DFT results

SrPd2F11 in I4/mcm; r²SCAN; Sr 4d contribution to N(EF) in states per eV per Sr atom: 0.021; Pd 4d contribution to N(EF) in states per eV per Pd atom: 1.78; F 2p contribution to N(EF) in states per eV per F atom: 0.56
LaAgAu in Immm; r²SCAN; La 5d contribution to N(EF) in states per eV per La atom: 1.29; La 4f contribution to N(EF) in states per eV per La atom: 0.16; Ag 4d contribution to N(EF) in states per eV per Ag atom: 0.037; Au 5d contribution to N(EF) in states per eV per Au atom: 0.060
Rh2ZnIn in P4/mmm; r²SCAN; Rh 4d contribution to N(EF) in states per eV per Rh atom: 0.50; Zn 3d contribution to N(EF) in states per eV per Zn atom: 0.013; In 5s contribution to N(EF) in states per eV per In atom: 0.018; In 5p contribution to N(EF) in states per eV per In atom: 0.12
U2As in P2_1/m; r²SCAN; U 6d contribution to N(EF) in states per eV per U atom: 0.23; U 5f contribution to N(EF) in states per eV per U atom: 1.25; As 4s contribution to N(EF) in states per eV per As atom: 0.007; As 4p contribution to N(EF) in states per eV per As atom: 0.058
Sr2Au3Zn4Ga in P-4m2; r²SCAN; Sr 4d contribution to N(EF) in states per eV per Sr atom: 0.68; Au 5d contribution to N(EF) in states per eV per Au atom: 0.065; Zn 3d contribution to N(EF) in states per eV per Zn atom: 0.008; Ga 4s contribution to N(EF) in states per eV per Ga atom: 0.064; Ga 4p contribution to N(EF) in states per eV per Ga atom: 0.64
Sr4Pt3Ge in Pmm2; r²SCAN; Sr 4d contribution to N(EF) in states per eV per Sr atom: 0.30; Pt 5d contribution to N(EF) in states per eV per Pt atom: 0.18; Ge 4s contribution to N(EF) in states per eV per Ge atom: 0.012; Ge 4p contribution to N(EF) in states per eV per Ge atom: 0.96
LaCu in Cmcm; r²SCAN; La 5d contribution to N(EF) in states per eV per La atom: 1.04; La 4f contribution to N(EF) in states per eV per La atom: 0.11; Cu 3d contribution to N(EF) in states per eV per Cu atom: 0.065
CaIn6Ga2 in C2/m; r²SCAN; Ca 3d contribution to N(EF) in states per eV per Ca atom: 0.29; In 5s contribution to N(EF) in states per eV per In atom: 0.099; In 5p contribution to N(EF) in states per eV per In atom: 0.26; Ga 4s contribution to N(EF) in states per eV per Ga atom: 0.070; Ga 4p contribution to N(EF) in states per eV per Ga atom: 0.30
Nb6IrPt in Pm-3; r²SCAN; Nb 4d contribution to N(EF) in states per eV per Nb atom: 0.94; Ir 5d contribution to N(EF) in states per eV per Ir atom: 0.35; Pt 5d contribution to N(EF) in states per eV per Pt atom: 0.59
Sc3Cu4Ga7 in C2/m; r²SCAN; Sc 3d contribution to N(EF) in states per eV per Sc atom: 0.58; Cu 3d contribution to N(EF) in states per eV per Cu atom: 0.078; Ga 4s contribution to N(EF) in states per eV per Ga atom: 0.022; Ga 4p contribution to N(EF) in states per eV per Ga atom: 0.18
MgTi3Ni4 in R-3m; r²SCAN; Ti 3d contribution to N(EF) in states per eV per Ti atom: 1.02; Ni 3d contribution to N(EF) in states per eV per Ni atom: 0.46
Ca2ZnGe3 in Pmm2; r²SCAN; Ca 3d contribution to N(EF) in states per eV per Ca atom: 0.33; Zn 3d contribution to N(EF) in states per eV per Zn atom: 0.007; Ge 4s contribution to N(EF) in states per eV per Ge atom: 0.047; Ge 4p contribution to N(EF) in states per eV per Ge atom: 0.20
YNiIn4 in Cmcm; r²SCAN; Y 4d contribution to N(EF) in states per eV per Y atom: 0.50; Ni 3d contribution to N(EF) in states per eV per Ni atom: 0.30; In 5s contribution to N(EF) in states per eV per In atom: 0.049; In 5p contribution to N(EF) in states per eV per In atom: 0.18
Ba4Ru3O10 in I4/mmm; r²SCAN; Ba 5d contribution to N(EF) in states per eV per Ba atom: 0.026; Ru 4d contribution to N(EF) in states per eV per Ru atom: 0.73; O 2p contribution to N(EF) in states per eV per O atom: 0.091
Ag7Sb in Fm-3m; r²SCAN; Ag 4d contribution to N(EF) in states per eV per Ag atom: 0.033; Sb 5s contribution to N(EF) in states per eV per Sb atom: 0.097; Sb 5p contribution to N(EF) in states per eV per Sb atom: 0.40
Mg3Ir2Si in Fd-3m; r²SCAN; Ir 5d contribution to N(EF) in states per eV per Ir atom: 0.39; Si 3p contribution to N(EF) in states per eV per Si atom: 0.36
MgRhSi in P4/nmm; r²SCAN; Rh 4d contribution to N(EF) in states per eV per Rh atom: 0.43; Si 3p contribution to N(EF) in states per eV per Si atom: 0.43
PdPt2Ag4 in R-3m; r²SCAN; Pd 4d contribution to N(EF) in states per eV per Pd atom: 0.67; Pt 5d contribution to N(EF) in states per eV per Pt atom: 0.53; Ag 4d contribution to N(EF) in states per eV per Ag atom: 0.036
MgNiAu2O6 in C2/c; r2SCAN+U; Ni 3d contribution to N(EF) in states per eV per Ni atom: 0.21; Au 5d contribution to N(EF) in states per eV per Au atom: 0.30; O 2p contribution to N(EF) in states per eV per O atom: 0.40
La3Co4Ge4 in C2/m; r²SCAN; La 5d contribution to N(EF) in states per eV per La atom: 0.43; La 4f contribution to N(EF) in states per eV per La atom: 0.056; Co 3d contribution to N(EF) in states per eV per Co atom: 0.52; Ge 4s contribution to N(EF) in states per eV per Ge atom: 0.012; Ge 4p contribution to N(EF) in states per eV per Ge atom: 0.21
Zr6AuSb2 in P-62m; r²SCAN; Zr 4d contribution to N(EF) in states per eV per Zr atom: 0.79; Au 5d contribution to N(EF) in states per eV per Au atom: 0.13; Sb 5s contribution to N(EF) in states per eV per Sb atom: 0.007; Sb 5p contribution to N(EF) in states per eV per Sb atom: 0.074
Hf5Ga in Cmmm; r²SCAN; Hf 5d contribution to N(EF) in states per eV per Hf atom: 1.02; Ga 4s contribution to N(EF) in states per eV per Ga atom: 0.014; Ga 4p contribution to N(EF) in states per eV per Ga atom: 0.23
Y2Ni4RuGa3 in P-4m2; r²SCAN; Y 4d contribution to N(EF) in states per eV per Y atom: 0.53; Ni 3d contribution to N(EF) in states per eV per Ni atom: 0.55; Ru 4d contribution to N(EF) in states per eV per Ru atom: 1.16; Ga 4s contribution to N(EF) in states per eV per Ga atom: 0.033; Ga 4p contribution to N(EF) in states per eV per Ga atom: 0.35
CsCuUTe4 in P2_1/m; r2SCAN+rVV10; Cu 3d contribution to N(EF) in states per eV per Cu atom: 0.095; U 6d contribution to N(EF) in states per eV per U atom: 0.039; U 5f contribution to N(EF) in states per eV per U atom: 0.33; Te 5s contribution to N(EF) in states per eV per Te atom: 0.008; Te 5p contribution to N(EF) in states per eV per Te atom: 0.14
HfZr2Fe4As4 in Pm; r²SCAN; Hf 5d contribution to N(EF) in states per eV per Hf atom: 0.32; Zr 4d contribution to N(EF) in states per eV per Zr atom: 0.36; Fe 3d contribution to N(EF) in states per eV per Fe atom: 0.39; As 4s contribution to N(EF) in states per eV per As atom: 0.007; As 4p contribution to N(EF) in states per eV per As atom: 0.070
Y3InN in P6_3/mmc; r²SCAN; Y 4d contribution to N(EF) in states per eV per Y atom: 0.46; In 5s contribution to N(EF) in states per eV per In atom: 0.002; In 5p contribution to N(EF) in states per eV per In atom: 0.031; N 2p contribution to N(EF) in states per eV per N atom: 0.051
Pr3Zn11 in Immm; r²SCAN; Pr 5d contribution to N(EF) in states per eV per Pr atom: 1.08; Zn 3d contribution to N(EF) in states per eV per Zn atom: 0.009
Y4Ge3Si in Pmm2; r²SCAN; Y 4d contribution to N(EF) in states per eV per Y atom: 0.66; Ge 4s contribution to N(EF) in states per eV per Ge atom: 0.005; Ge 4p contribution to N(EF) in states per eV per Ge atom: 0.17; Si 3p contribution to N(EF) in states per eV per Si atom: 0.17
PtAlO2 in R-3m; r²SCAN; Pt 5d contribution to N(EF) in states per eV per Pt atom: 0.43; Al 3p contribution to N(EF) in states per eV per Al atom: 0.002; O 2p contribution to N(EF) in states per eV per O atom: 0.008
CaMo2B6 in Immm; r²SCAN; Ca 3d contribution to N(EF) in states per eV per Ca atom: 0.15; Mo 4d contribution to N(EF) in states per eV per Mo atom: 0.77; B 2p contribution to N(EF) in states per eV per B atom: 0.19
CaTiIr2Ge in I-4m2; r²SCAN; Ca 3d contribution to N(EF) in states per eV per Ca atom: 0.46; Ti 3d contribution to N(EF) in states per eV per Ti atom: 0.87; Ir 5d contribution to N(EF) in states per eV per Ir atom: 0.38; Ge 4s contribution to N(EF) in states per eV per Ge atom: 0.053; Ge 4p contribution to N(EF) in states per eV per Ge atom: 0.50
Re3Tc in P63/mmc; r²SCAN; Re 5d contribution to N(EF) in states per eV per Re atom: 0.66; Tc 4d contribution to N(EF) in states per eV per Tc atom: 0.78